Q: What does MACE-MPA-0 (machine-learned potential) give for Al₃Ge₂NbO₁₄Sr₃ (P321)?
A: The G_Hill is 44.96 GPa, the VRH-averaged elastic modulus E is 115.9 GPa, the elastic constant C11 is 135.0 GPa, the elastic constant C12 is 58.89 GPa, the elastic constant C13 is 65.50 GPa and the elastic constant C33 is 185.8 GPa.

Q: What does r2SCAN give for IrO₆Ta₂ (P3̄m1) (at the lattice parameters of Ru₂IrO₆)?
A: The DOS within ~0.2 eV of EF is 0.534 states/eV per atom, the elastic constant C11 is 401.6 GPa, the elastic constant C12 is 442.6 GPa, the elastic constant C13 is 389.1 GPa, the elastic constant C33 is 519.9 GPa and the elastic constant C44 is -332.1 GPa.

Q: What does r2SCAN give for Al₅RhTi₄ (P4/mmm)?
A: The DOS within ~0.2 eV of EF is 0.751 states/eV per atom, the G_Hill is 78.99 GPa, the VRH-averaged elastic modulus E is 197.3 GPa, the elastic constant C11 is 238.3 GPa, the elastic constant C12 is 58.77 GPa and the elastic constant C13 is 102.6 GPa.

Task: estimate the LDA result for CaCl₈MgSr₂ (Cmmm) (remark: doubtful: it includes the strain energy of another functional's geometry).
Answer: energy relative to the Immm ordering -2.067 meV per atom

Q: What does r2SCAN give for NNbO₂Pb (P4/mmm) (under 3 GPa pressure)?
A: The cell parameter a is 4.006 Å, the lattice constant c is 4.112 Å, the D_calc is 8.711 g cm⁻³, the avg. NN distance rNN is 2.179 Å, the d_min(N–first shell) is 2.056 Å and the longest N bond length in the first coordination shell is 2.056 Å.

Q: What does PBEsol give for monoclinic AgCNS ((100) biaxial strain, ε = -0.5%)?
A: The hole effective mass mh* harmonically averaged over directions is 1.063 mₑ, the strain energy is -0.006 meV per atom and the average in-plane stress (σxx + σyy)/2 (tensile > 0) is -0.009 GPa.

Q: What does PBEsol give for Ag₂Al₂S₃Te (C2) ([001] axis strained uniaxially by -0.8%) (remark: doubtful)?
A: The hole effective mass mh* harmonically averaged over directions is 0.423 mₑ.

Q: What does HSE06 give for MgO₄Ti₂ (Cmcm)?
A: The calculated E_gap is 0.00 eV.

Task: estimate the PBEsol result for BaO₈S₂Zn (P3̄).
Answer: incompressibility 42 GPa

Q: What does LDA give for FeIr₄SnZn₂ (P4/mmm)?
A: The formation energy from the elements is -0.09 eV/atom.

Q: What does PET-OMat-S (machine-learned potential) give for CeGd2In3 (P4/mmm)?
A: The formation energy from the elements is -0.47 eV/atom.

Q: What does optB88-vdW give for Hf₅S₂Zr (C2)?
A: The DOS within ~0.2 eV of EF is 0.664 states/eV per atom.

Q: What does SevenNet-l3i5 (machine-learned potential) give for Bi₂La (P4/nmm) (remark: doubtful: it relaxed to a cell whose proportions differ from the given one's by over 8%; without LO-TO splitting)?
A: The maximum zone-center phonon frequency (no LO-TO splitting) is 111 cm-1.

Q: What does PBEsol give for Ga₂HfHg (P4/mmm)?
A: The incompressibility is 112 GPa.

Task: estimate the r2SCAN result for Al₂BeP₂ (P6₃/mmc).
Answer: mean atomic volume 17.0 Å³ per atom

Task: estimate the TM result for Ag₃Cu₈ (C2/m) (remark: doubtful: it includes the strain energy of another functional's geometry).
Answer: formation energy from the elements 0.10 eV/atom